{"compound": "P at the (11-23)[1-100] symmetric tilt grain boundary in hcp Ru", "system": "1.21 solute atoms per nm²", "method": "GGA-PBEsol", "remark": "the same calculation in r2SCAN missed its lab check", "ΔE_seg of the lowest-energy segregation site vs. the most stable bulk Ru site (negative = favourable) [eV]": -1.69}